Computed values

PbCl$_{2}$, sheet, biaxially strained in plane by +1.5% by WC → ionization potential (IP) 7.2 eV
BiGe2SbS5, sheet, +0.75% biaxial strain in its plane by PW91 (remark: doubtful) → ionization potential (IP) 5.5 eV
GeSb2Te4, sheet, +3% biaxial strain in its plane by r²SCAN (remark: doubtful) → ionization potential (IP) 4.9 eV
Ge$_{2}$Sc$_{2}$S$_{5}$, sheet by PBE → ionization potential (IP) 6.1 eV
GaNaI$_{4}$, sheet by PBEsol → ionization potential (IP) 6.0 eV
WSSe, sheet, +1.5% uniaxial strain along a shortest lattice vector by HSE06 (remark: doubtful) → ionization potential (IP) 5.4 eV
VOBrI, sheet, same cell size and shape as NbOBrI by PBEsol → ionization potential (IP) 5.3 eV
Bi$_{3}$SbSe$_{3}$Te$_{3}$, sheet by WC → ionization potential (IP) 5.4 eV
SnS, sheet by HSE06 → ionization potential (IP) 4.8 eV
ordered MoS$_{1.5}$Se$_{0.5}$, sheet by HSE06@PBE (remark: doubtful) → ionization potential (IP) 5.7 eV
CrSnTe3, sheet by PBEsol → ionization potential (IP) 4.8 eV
ordered MoS$_{0.5}$Se$_{1.5}$, sheet by HSE06@PBE (remark: doubtful) → ionization potential (IP) 5.4 eV
InTe, sheet by PBE → ionization potential (IP) 5.4 eV
WSe2, sheet, on the lattice of WS2 by HSE06 → ionization potential (IP) 5.4 eV
Ga2SeS, sheet, -2% biaxial strain in its plane by PBEsol (remark: doubtful) → ionization potential (IP) 6.0 eV
ordered In$_{0.5}$Ga$_{0.5}$Se$_{0.25}$S$_{0.25}$Te$_{0.5}$, sheet by HSE06+D3(BJ) (remark: doubtful) → ionization potential (IP) 5.9 eV